First-principles data

| formula | space group | method | result |
|---|---|---|---|
| tetragonal Pt6VY | P4/mmm | r2SCAN | average volume of yttrium atoms by Bader partitioning 12.0 Å³; average volume of vanadium atoms by Bader partitioning 9.2 Å³; average volume of platinum atoms by Bader partitioning 17.8 Å³ |
| ScVC2 | P63/mmc | r2SCAN | average volume of scandium atoms by Bader partitioning 9.6 Å³; average volume of vanadium atoms by Bader partitioning 8.9 Å³; average volume of carbon atoms by Bader partitioning 12.0 Å³ |
| orthorhombic AgF8Li2Si | Cmmm | r2SCAN | average volume of lithium atoms by Bader partitioning 3.2 Å³; average volume of silver atoms by Bader partitioning 15.2 Å³; average volume of silicon atoms by Bader partitioning 2.3 Å³; average volume of fluorine atoms by Bader partitioning 13.4 Å³ |
| triclinic C27H28AsI2PPd | P1 | r²SCAN+rVV10 | average volume of palladium atoms by Bader partitioning 22.3 Å³; average volume of carbon atoms by Bader partitioning 11.1 Å³; average volume of arsenic atoms by Bader partitioning 15.8 Å³; average volume of phosphorus atoms by Bader partitioning 9.8 Å³; average volume of hydrogen atoms by Bader partitioning 6.8 Å³; average volume of iodine atoms by Bader partitioning 49.7 Å³ |
| orthorhombic CoTi5 | Cmcm | r2SCAN | average volume of titanium atoms by Bader partitioning 14.7 Å³; average volume of cobalt atoms by Bader partitioning 21.9 Å³ |
| rhombohedral Al3Cu2Pd2 | R-3m | r2SCAN | average volume of palladium atoms by Bader partitioning 21.7 Å³; average volume of copper atoms by Bader partitioning 14.4 Å³; average volume of aluminum atoms by Bader partitioning 7.6 Å³ |
| Ba2GaAsP | Pmmn | r²SCAN+rVV10 | average volume of barium atoms by Bader partitioning 28.9 Å³; average volume of gallium atoms by Bader partitioning 20.2 Å³; average volume of arsenic atoms by Bader partitioning 40.1 Å³; average volume of phosphorus atoms by Bader partitioning 33.2 Å³ |
| orthorhombic rubidium monofluorophosphate | Pnma | r2SCAN | average volume of rubidium atoms by Bader partitioning 25.9 Å³; average volume of phosphorus atoms by Bader partitioning 3.0 Å³; average volume of oxygen atoms by Bader partitioning 18.5 Å³; average volume of fluorine atoms by Bader partitioning 16.7 Å³ |